Crystal & Space group & Case & Functional & Electronic DOS in a window of about ±0.4 eV centered on the Fermi energy [states/eV per atom] \\
\hline
Sc₄PdAg₃ & P4/mmm & - & r2SCAN & 0.800 \\
W₂Ru₃Co₃ & P6̄m2 & molybdenum at the tungsten position (Mo_W) (site 2 of 2), 1 in 6 & PBEsol & 0.935 \\
La₈CuSn₂ & P1̄ & indium at the tin position (In_Sn), 1 in 6 & PBEsol & 1.171 \\
beta-Mn-type Mo₃Al₂C & - & mercury at the aluminum position (Hg_Al), 1 in 8 & OFR2 & 0.634 \\
Ru₂Ni₂Cu & P3̄m1 & - & PBEsol & 1.111 \\
V4InAlC2 & P-6m2 & neutral C vacancy, 32-atom cell & r2SCAN+SOC & 0.651 \\
BaPd₂Al₃ & P6/mmm & silver at the palladium position (Ag_Pd), 1 in 12 & r2SCAN & 0.571 \\
YPt₆B₂ & P3̄1m & gallium at the boron position (Ga_B), 1 in 6 & HISS & 0.235 \\